First-principles data

r2SCAN meta-GGA run on monoclinic InGa3As3N (Pm), uniaxial [001] strain of +3.6% finished: volume = 21.1 Å³/atom
r2SCAN meta-GGA run on monoclinic VTa2Nb2 (C2/m) (remark: without LO-TO splitting) finished: top zone-centre optical mode = 193 cm^-1